{"compound": "Σ17 (223)[1-10] symmetric tilt grain boundary in rock-salt ZrN", "method": "DFT-r2SCAN", "smallest distance between two N atoms [Å]": 2.66, "shortest N-Zr contact [Å]": 2.08, "smallest distance between two Zr atoms [Å]": 3.01}